Computed values

Calculations on a sheet of tetragonal BiOCl (space group P4/nmm) (1 layer) with HSE06@PBE yield an ionization potential of 8.17 eV.

Calculations on the (001) surface of galena (PbS) (space group Fm-3m) (8.9 Å film) with DFT-PBEsol yield an ionization potential of 4.42 eV. Measurements on PbS (Fm-3m) find an ionisation energy of 5 eV (photoemission threshold).

Calculations on a two-dimensional crystal of 1T-SnSe$_{2}$ (space group P$\bar{3}$m1) (1L nanosheet) with DFT (LDA) yield an ionization potential of 6.17 eV.

Calculations on the (010) facet of In$_{4}$AlSb$_{5}$ (space group Cm) (slab thickness = 6.9 Å) with DFT-PBEsol yield an ionization potential of 4.68 eV.

With DFT-PBE, we obtain for the (100) facet of Mg$_{2}$CaSn$_{2}$S$_{5}$ (space group I4/mmm) (slab thickness = 4.0 Å) an ionization potential of 5.13 eV.

Calculations on a two-dimensional crystal of WMoSeTe$_{3}$ (space group Pm) (1L nanosheet) with r2SCAN+rVV10 (remark: doubtful) yield an ionization potential of 5.18 eV.

With DFT (LDA), we obtain for the (11$\bar{2}$0) facet of GaAlAsSb (space group P3m1) (slab thickness = 8.4 Å) an ionization potential of 5.24 eV.

Calculations on the (001) surface of rock-salt PbTe (space group Fm-3m) (19.3 Å film) with DFT-r2SCAN yield an ionization potential of 4.70 eV. As measured, PbTe (Fm-3m) has an ionisation energy of 5 eV (photoemission threshold).